DFT results

compound & symmetry & theory & result \\
\hline
trigonal NaCe2Br6 & P-31m, #162 & r2SCAN+U & field gradient Vzz (Na) 0.084 ×10²¹ V/m²; field gradient's asymmetry (Na) 0.84; quadrupole coupling size (Na) 0.210 MHz; highest NQR line (Na) 0.117 MHz; field gradient Vzz (Br) -9.03 ×10²¹ V/m²; field gradient's asymmetry (Br) 0.34 \\
monoclinic Ba8IrAgAu2 & P2/m, #10 & r2SCAN & field gradient Vzz (Ag) 3.50 ×10²¹ V/m²; field gradient's asymmetry (Ag) 0.66 \\
monoclinic TiTa4W & C2/m, #12 & r2SCAN & field gradient Vzz (Ti) 0.76 ×10²¹ V/m²; field gradient's asymmetry (Ti) 0.48; quadrupole coupling size (Ti) 4.54 MHz; highest NQR line (Ti) 0.950 MHz; field gradient Vzz (W) 9.37 ×10²¹ V/m²; field gradient's asymmetry (W) 0.12 \\
In2TeO6 & P42/mnm & r2SCAN & field gradient Vzz (In) 4.82 ×10²¹ V/m²; field gradient's asymmetry (In) 0.12; quadrupole coupling size (In) 90.0 MHz; highest NQR line (In) 15.0 MHz; field gradient Vzz (Te) -2.24 ×10²¹ V/m²; field gradient's asymmetry (Te) 0.13 \\
monoclinic AuRhS2 & P2/c, #13 & r2SCAN & field gradient Vzz (Rh) 5.26 ×10²¹ V/m²; field gradient's asymmetry (Rh) 0.40; field gradient Vzz (S) -3.32 ×10²¹ V/m²; field gradient's asymmetry (S) 0.98; quadrupole coupling size (S) 5.58 MHz; highest NQR line (S) 3.20 MHz \\
tetragonal Ca2VO4 & I-42d, #122 & r2SCAN+U & field gradient Vzz (Ca) -3.08 ×10²¹ V/m²; field gradient's asymmetry (Ca) 0.12; quadrupole coupling size (Ca) 3.04 MHz; highest NQR line (Ca) 0.651 MHz; field gradient Vzz (V) 0.31 ×10²¹ V/m²; field gradient's asymmetry (V) 0.00 \\
monoclinic C5H3N3OS & C2/c, #15 & r2SCAN+rVV10 & field gradient Vzz (O) -14.5 ×10²¹ V/m²; field gradient's asymmetry (O) 0.10; quadrupole coupling size (O) 8.95 MHz; highest NQR line (O) 2.68 MHz; field gradient Vzz (S) 16.0 ×10²¹ V/m²; field gradient's asymmetry (S) 0.41 \\
monoclinic Pu2Ru2CP2 & C2/m, #12 & r2SCAN & field gradient Vzz (P) 3.18 ×10²¹ V/m²; field gradient's asymmetry (P) 0.37 \\
orthorhombic KGaH2 & Cmcm, #63 & r2SCAN & field gradient Vzz (K) 1.37 ×10²¹ V/m²; field gradient's asymmetry (K) 0.35; quadrupole coupling size (K) 2.00 MHz; highest NQR line (K) 1.02 MHz; field gradient Vzz (Ga) 4.29 ×10²¹ V/m²; field gradient's asymmetry (Ga) 0.30 \\
monoclinic HgGaCl3 & P2_1, #4 & r2SCAN+rVV10 & field gradient Vzz (Ga) 7.09 ×10²¹ V/m²; field gradient's asymmetry (Ga) 0.63; quadrupole coupling size (Ga) 29.3 MHz; highest NQR line (Ga) 15.6 MHz \\
hexagonal Hf2PTe & P6_3/mmc, #194 & r2SCAN & field gradient Vzz (Hf) 1.79 ×10²¹ V/m²; field gradient's asymmetry (Hf) 0.00; quadrupole coupling size (Hf) 146 MHz; highest NQR line (Hf) 31.3 MHz; field gradient Vzz (P) 0.33 ×10²¹ V/m²; field gradient's asymmetry (P) 0.00 \\
monoclinic La4RuGe & C2/c, #15 & r2SCAN & field gradient Vzz (Ru) 15.0 ×10²¹ V/m²; field gradient's asymmetry (Ru) 0.06; quadrupole coupling size (Ru) 167 MHz; highest NQR line (Ru) 49.9 MHz; field gradient Vzz (Ge) 6.71 ×10²¹ V/m²; field gradient's asymmetry (Ge) 0.39 \\
RbEu2I5 & P21/c & r2SCAN+rVV10 & field gradient Vzz (Rb) 1.74 ×10²¹ V/m²; field gradient's asymmetry (Rb) 0.77; quadrupole coupling size (Rb) 5.61 MHz; highest NQR line (Rb) 3.07 MHz \\
YSbS3 & P21/m & r2SCAN+rVV10 & field gradient Vzz (Y) -2.92 ×10²¹ V/m²; field gradient's asymmetry (Y) 0.41; field gradient Vzz (Sb) -15.9 ×10²¹ V/m²; field gradient's asymmetry (Sb) 0.36; quadrupole coupling size (Sb) 209 MHz; highest NQR line (Sb) 61.1 MHz \\
CaY3Pt2 & Pmc21 & r2SCAN & field gradient Vzz (Ca) 0.37 ×10²¹ V/m²; field gradient's asymmetry (Ca) 0.24; quadrupole coupling size (Ca) 0.364 MHz; highest NQR line (Ca) 0.078 MHz \\
cubic MgPd3H & Pm-3m, #221 & r2SCAN & field gradient Vzz (Mg) 0.00 ×10²¹ V/m²; field gradient Vzz (Pd) -3.52 ×10²¹ V/m²; field gradient's asymmetry (Pd) 0.00; quadrupole coupling size (Pd) 56.1 MHz; highest NQR line (Pd) 16.8 MHz; field gradient Vzz (H) 0.00 ×10²¹ V/m² \\
orthorhombic Mn2FeIrP2 & Pmc2_1, #26 & r2SCAN & field gradient Vzz (Fe) 2.32 ×10²¹ V/m²; field gradient's asymmetry (Fe) 0.85 \\
orthorhombic CaLa2Au3 & Cmmm, #65 & r2SCAN & field gradient Vzz (Ca) 0.65 ×10²¹ V/m²; field gradient's asymmetry (Ca) 0.17; quadrupole coupling size (Ca) 0.644 MHz; highest NQR line (Ca) 0.138 MHz; field gradient Vzz (La) 3.54 ×10²¹ V/m²; field gradient's asymmetry (La) 0.41 \\
monoclinic Sc5HfAs6 & C2/m, #12 & r2SCAN & field gradient Vzz (Hf) 0.22 ×10²¹ V/m²; field gradient's asymmetry (Hf) 0.05; quadrupole coupling size (Hf) 18.2 MHz; highest NQR line (Hf) 3.90 MHz \\
orthorhombic V12ZnAl3 & Pmmm, #47 & r2SCAN & field gradient Vzz (Zn) -0.14 ×10²¹ V/m²; field gradient's asymmetry (Zn) 0.03; quadrupole coupling size (Zn) 0.423 MHz; highest NQR line (Zn) 0.127 MHz \\
cubic HfMoFe4 & F-43m, #216 & r2SCAN & field gradient Vzz (Hf) 0.00 ×10²¹ V/m²; field gradient Vzz (Mo) 0.00 ×10²¹ V/m²; field gradient Vzz (Fe) -4.57 ×10²¹ V/m²; field gradient's asymmetry (Fe) 0.00 \\
rhombohedral FrBiSe2 & R-3m, #166 & r2SCAN+rVV10 & field gradient Vzz (Se) -3.46 ×10²¹ V/m²; field gradient's asymmetry (Se) 0.00 \\
triclinic Ba2Cu3MgF14 & P-1, #2 & r2SCAN & field gradient Vzz (Mg) 1.21 ×10²¹ V/m²; field gradient's asymmetry (Mg) 0.71; quadrupole coupling size (Mg) 5.82 MHz; highest NQR line (Mg) 1.62 MHz \\
cubic GaTa4Te4Se4 & F-43m, #216 & r2SCAN+rVV10 & field gradient Vzz (Ga) 0.00 ×10²¹ V/m²; field gradient Vzz (Ta) 0.77 ×10²¹ V/m²; field gradient's asymmetry (Ta) 0.00; quadrupole coupling size (Ta) 59.2 MHz; highest NQR line (Ta) 12.7 MHz; field gradient Vzz (Te) 22.5 ×10²¹ V/m² \\